Cr2 Mn1 Zr1 (space group F-43m, #216) (at the lattice parameters of TiCr2Mn) was studied in LAK (remark: doubtful), where its DOS near EF (about ±0.2 eV) equals 0.534 states/eV per atom, its Fermi velocity averaged over the Fermi surface equals 3.876 10⁵ m/s, its spin polarization near EF equals -61.47 % and its highest spin magnetic moment among all atomic sites equals 2.854 μ_B.
Hf2CuGa (space group Fm-3m) was studied in GGA-PBEsol, where its volume per atom equals 17.0 Å^3/atom.
Within HSE, Al5 Co1 Ti1 (space group P4/mmm, #123) is found to have a volume per atom of 15.0 Å^3/atom.
As1 In5 N1 P3 (space group Imm2, #44) was studied in r²SCAN (remark: without LO-TO splitting), where its highest-frequency Γ mode without LO–TO splitting equals 400 1/cm.